Simulation summary

| formula | symmetry | system | theory | remark | ω_max(Γ) [cm⁻¹] |
|---|---|---|---|---|---|
| tetragonal ScNi2P2 | I4/mmm | - | optPBE-vdW | without LO-TO splitting | 463 |
| cubic Zr2MoRu | Fm-3m | - | DFT-PBEsol | without LO-TO splitting | 209 |
| trigonal ordered MoS0.75Se0.25Te | P3m1 | +1.6% (0001) biaxial strain, out-of-plane dimension fixed | rVV10 | without LO-TO splitting | 390 |
| Ir6Zn3ZrAl2 | Immm | -1.5% biaxial strain in the (100) plane | DFT-r2SCAN | without LO-TO splitting | 358 |